{"compound": "aminated monoclinic HfO2(001), with 3.8 bridging NH2 and 3.8 bridging OH per nm²", "system": "reaction O-H* + MoO2Cl2 → O-MoO2Cl* + HCl, 1.06 nm² cell", "method": "rev-vdW-DF2//r2SCAN+rVV10", "remark": "r2SCAN+rVV10 missed its lab check on barriers; a lower path may exist; the products lie above the transition state; the saddle may be that of another motion; the slab has a lower form", "energy barrier with respect to the adsorbed state [eV]": 0.99, "saddle-point energy relative to the isolated reactants [eV]": -0.53}
{"compound": "wurtzite CoO(0001) with 5.7 bridging OH per nm² (a model of cobalt's native oxide), carrying the product of Ru(tmm)(CO)3 → C7H5O3Ru* + H* (by C-H scission, and then H2O leaves to the gas, taking the surface's OH with it)", "system": "reaction Ru(CO)3(C4H5)* + H2 → Ru(CO)2(C4H5)(H2)* + CO, slab cell with a surface area of 1.40 nm²", "method": "HSE06-D3(BJ)//r2SCAN+rVV10", "remark": "not checked against measurements; a lower path may exist; the precursor's own reaction is doubtful", "energy barrier with respect to the adsorbed state [eV]": 2.64, "saddle-point energy relative to the isolated reactants [eV]": 2.48}
{"compound": "amorphous WO3 with 4.1 OH per nm² (a model of tungsten's native oxide), carrying the product of O-H* + Mo(NMe2)4 → O-Mo(NMe2)3* + HNMe2", "system": "reaction Mo(NMe2)3* + H2 → MoH(NMe2)2* + HNMe2, supercell area 1.46 nm², p_gas = 10 Pa", "method": "transition-state theory on HSE06-D3(BJ)//r2SCAN+rVV10", "remark": "not checked against measurements; one patch of a glass that a learned potential made; the precursor's own reaction is doubtful", "log10 of the net rate per site in s⁻¹ at 150 °C, for this reaction in the absence of competing ones": -9.3, "log10 of the net rate per site in s⁻¹ at 250 °C, for this reaction in the absence of competing ones": -7.1, "log10 of the net rate per site in s⁻¹ at 350 °C, for this reaction in the absence of competing ones": -5.6, "log10 of the net rate per site in s⁻¹ at 450 °C, for this reaction in the absence of competing ones": -4.5}
{"compound": "clean Ru(0001)", "system": "reaction Ru(EtCp)2 → C14H17Ru* + H* (by C-H scission; Ru(EtCp)2 = bis(ethylcyclopentadienyl)ruthenium) at a full inhibitor layer of (tert-butyl)(dimethylamino)dimethylsilane (bound by SiMe2(tBu)(NMe2) → SiC8H20N* + ½ H2; 1.9 per nm²), less one molecule per cell,, slab cell with a surface area of 1.57 nm²", "method": "r2SCAN+rVV10", "remark": "not checked against measurements; the inhibitors move aside, over an unknown barrier", "ΔE_rxn (separated reactants → adsorbed products) [eV]": -2.19}
{"compound": "methylated amorphous SiO2 (a model of SiOCH), with 2.8 Si-CH3 and 1.4 OH per nm²", "system": "reaction O-H* + Ru(EtCp)(dmpd) → O-Ru(EtCp)* + Hdmpd (Ru(EtCp)(dmpd) = (2,4-dimethylpentadienyl)(ethylcyclopentadienyl)ruthenium) at a full inhibitor layer of acetic acid (bound by AcOH + OH* → C2H3O2* + H2O; 0.7 per nm²), 1.45 nm² cell", "method": "HSE06-D3(BJ)//r2SCAN+rVV10", "remark": "not checked against measurements; one patch of a glass that a learned potential made; the slab may have a lower form; the top may be a constrained point on the way into the layer", "saddle-point energy relative to the isolated reactants [eV]": 0.84, "shift of the transition-state energy by the inhibitor, inhibited less uninhibited surface, each at its best site [eV]": 0.51}
{"compound": "clean W(110)", "system": "reaction ZrCp(NMe2)3 → C11H22N3Zr* + H* (by C-H scission; ZrCp(NMe2)3 = (cyclopentadienyl)tris(dimethylamido)zirconium) at a full inhibitor layer of (dimethylamino)trimethylsilane (bound by SiMe3(NMe2) → SiC5H14N* + ½ H2; 2.0 per nm²), less one molecule per cell,, slab cell with a surface area of 1.48 nm²", "method": "rev-vdW-DF2//r2SCAN+rVV10", "remark": "not checked against measurements", "ΔE_rxn (separated reactants → adsorbed products) [eV]": -2.03}
{"compound": "a-MoO3 with 4.1 OH/nm² (Mo native oxide model)", "system": "H2 adsorbed on a full inhibitor layer of 3-hexyne (bound by hexyne + H* → C6H11*; 2.7 per nm²), slab cell with a surface area of 1.46 nm²", "method": "optB88-vdW//r2SCAN+rVV10", "remark": "r2SCAN+rVV10 missed its lab check on layers' densities and losses; one patch of a glass that a learned potential made", "non-dissociative adsorption energy (negative if bound) [eV]": -0.15}
{"compound": "clean Cu(110)", "system": "reaction RuO4 → RuO3* + O*, slab cell with a surface area of 1.08 nm²", "method": "optB88-vdW//r2SCAN+rVV10", "remark": "r2SCAN+rVV10 missed its lab check on barriers", "energy barrier with respect to the adsorbed state [eV]": 0.44, "saddle-point energy relative to the isolated reactants [eV]": -3.07}
{"compound": "bare TiN(100)", "system": "reaction [C2H5S]* + MoCl5 → Cl* + [C2H5S]MoCl4* at a full inhibitor layer of diethyl disulfide (bound by Et2S2 → 2 C2H5S*; 2.8 per nm²), 1.78 nm² cell", "method": "r2SCAN+rVV10", "remark": "not checked against measurements", "ΔE_rxn (separated reactants → adsorbed products) [eV]": -1.57}
{"compound": "amorphous Al2O3 with 7.2 OH per nm², carrying the product of O-H* + MoCp2H2 → O-MoH2(C5H5)* + CpH", "system": "reaction MoH2(C5H5)* + H2 → MoH3* + CpH, supercell area 1.11 nm², p_gas = 10 Pa", "method": "transition-state theory on HSE06-D3(BJ)//r2SCAN+rVV10", "remark": "not checked against measurements; a lower path may exist; a spin crossing wasn't calculated; one patch of a glass that a learned potential made; the slab has a lower form", "activation energy for reaction out of the adsorbed state from the Arrhenius equation at 250 °C [eV]": 1.49, "lg(k/s⁻¹) for the reaction starting from the adsorbed state, 250 °C": -4.5, "log10(k_rev/s⁻¹) at 250 °C": 5.0, "log10 of the forward turnover frequency in s⁻¹ at 250 °C, neglecting the reverse reaction": -11.7}
{"compound": "clean Mo(110)", "system": "reaction MoO2Cl2 → MoO2Cl* + Cl* at a full inhibitor layer of butyltrihydroxysilane (bound by Si(nBu)(OH)3 → SiC4H11O3* + ½ H2; 5.2 per nm²), slab cell with a surface area of 1.54 nm²", "method": "optB88-vdW//r2SCAN+rVV10", "remark": "not checked against measurements; includes a rearrangement of the surface; the inhibitors move aside, over an unknown barrier; the reference layer relaxed to a lower form", "ΔE_rxn (separated reactants → adsorbed products) [eV]": 0.64}
{"compound": "GaN(0001) fully covered by OH and H2O in a 3:1 ratio, one per top Ga site", "system": "reaction O-H* + Ru(EtCp)2 → O-Ru(EtCp)* + EtCpH (Ru(EtCp)2 = bis(ethylcyclopentadienyl)ruthenium), supercell area 1.05 nm², p_gas = 10 Pa", "method": "transition-state theory on optB88-vdW//r2SCAN+rVV10", "remark": "r2SCAN+rVV10 missed its lab check on sticking probabilities; a lower path may exist; the polar slab has an unscreened field; the slab has a lower form", "activation energy for reaction out of the adsorbed state from the Arrhenius equation at 250 °C [eV]": 2.29, "lg(k/s⁻¹) for the reaction starting from the adsorbed state, 250 °C": -9.8, "log10(k_rev/s⁻¹) at 250 °C": 5.6, "base-10 logarithm of the reactive sticking coefficient, 250 °C": -18.9}